DFT results

Crystal & Case & Functional & Remark & Energy of reaction for ligand uptake [eV] \\
\hline
amorphous form of AlF$_{3}$ & reaction Al* + F* + HNMe2(g) → Al(NMe2)* + HF(g) at a top Al atom (originally bonded to 5 F), 1.39 nm² surface cell & HSE06-D3(BJ)//r2SCAN+rVV10 & not checked against measurements; one site of one small amorphous model & 0.88 \\
amorphous Al2O3 with 7.2 F per nm² & reaction AlBr* + F* + HBr(g) → AlBr2* + HF(g) at a top Al atom (originally bonded to 2 O and 2 F), 1.11 nm² cell & RPBE//r2SCAN+rVV10 & not checked against measurements; a state may be metastable; one patch of a glass that a learned potential made; the surface is metastable, as it has a lower form & 0.28 \\
β-ZrF$_{4}$(100) carrying one extra ZrF$_{4}$ formula unit & reaction Zr(C2H5)2* + F* + Zn(C2H5)2(g) → Zr(C2H5)3* + ZnF(C2H5)(g) at the added Zr atom (originally bonded to 6 F), 1.54 nm² surface cell & RPBE//r2SCAN+rVV10 & not checked against measurements & 1.09 \\
fluorinated m-HfO$_{2}$(-111) with 18.3 F/nm² & reaction Hf* + F* + C2H6(g) → Hf(C2H5)* + HF(g) at a top Hf atom (originally bonded to already come out onto the surface, 6.3 Å from its site, and has 6 F), with surface reconstruction, 1.31 nm² surface cell & RPBE//r2SCAN+rVV10 & not checked against measurements; the surface has many rebuilt forms, and lower ones may exist; the surface is metastable, as it has a lower form & 2.50 \\
β-ZrF4(100) & reaction ZrI3* + F* + SiI4(g) → ZrI4* + SiFI3(g) at a top Zr atom (originally bonded to 6 F), 1.54 nm² cell & HSE06-D3(BJ)//r2SCAN+rVV10 & not checked against measurements & 0.35 \\
adsorbate-free In$_{2}$O$_{3}$(111) (bixbyite) & reaction In(tfac)* + Htfac(g) → In(tfac)2* + H* (on O) (tfac = trifluoroacetylacetonate) at a top In atom (originally bonded to 5 O), 1.78 nm² surface cell & ωB97M-V//r2SCAN+rVV10 & not checked against measurements; a state may be metastable & -1.63 \\
fluorinated wurtzite ZnO(10-10), with 11.9 F per nm² & reaction Zn* + F* + H(Me2amd)(g) → Zn(Me2amd)* + HF(g) (Me2amd = N,N'-dimethylacetamidinate) at a top Zn atom (originally bonded to 4 F and 1 O), 1.34 nm² cell & RPBE//r2SCAN+rVV10 & not checked against measurements; the surface is metastable, as it has a lower form & 0.50 \\
fluorinated monoclinic ZrO2(-111), with 18.0 F per nm² & reaction Zr(NMe2)3* + F* + Ga(NMe2)3(g) → Zr(NMe2)4* + GaF(NMe2)2(g) at a top Zr atom (originally bonded to already come out onto the surface, 6.4 Å from its site, and has 6 F), in a rebuilt form of the surface, 1.33 nm² cell & rev-vdW-DF2//r2SCAN+rVV10 & not checked against measurements; a state may be metastable; includes a rearrangement of the surface; the surface has many rebuilt forms, and lower ones may exist; the surface is metastable, as it has a lower form & 0.18 \\
HfF4(100) with one added HfF4 unit & reaction Hf* + F* + HCOOH(g) → Hf(HCOO)* + HF(g) at the added Hf atom (originally bonded to 6 F), 1.52 nm² cell & ωB97M-V//r2SCAN+rVV10 & not checked against measurements & -0.59 \\
amorphous form of AlOF & reaction Al* + F* + SiCl4(g) → AlCl* + SiFCl3(g) at a top Al atom (originally bonded to 4 F and 2 O), with surface reconstruction, 1.39 nm² surface cell & RPBE//r2SCAN+rVV10 & not checked against measurements; one site of one small amorphous model & -0.03 \\
fluorinated (010)-oriented beta-phase Ga$_{2}$O$_{3}$, fluorine areal density 11.6×10¹⁴ cm⁻² & reaction Ga* + CO(g) → Ga(CO)* at a top Ga atom (originally bonded to 3 F and 2 O), 1.37 nm² surface cell & rev-vdW-DF2//r2SCAN+rVV10 & not checked against measurements; the surface is metastable, as it has a lower form & -0.69 \\
bare r-SnO$_{2}$(110) (r = rutile) & reaction Sn(CH3COO)* + CH3COOH(g) → Sn(CH3COO)2* + H* (on O) at a top Sn atom (originally bonded to 5 O), 1.29 nm² surface cell & rev-vdW-DF2//r2SCAN+rVV10 & not checked against measurements; a state may be metastable; sensitive to the slab's thickness & -0.81 \\
YF$_{3}$(010) & reaction YCl* + F* + HCl(g) → YCl2* + HF(g) at a top Y atom (originally bonded to 8 F), 1.66 nm² surface cell & HSE06-D3(BJ)//r2SCAN+rVV10 & not checked against measurements & 0.00 \\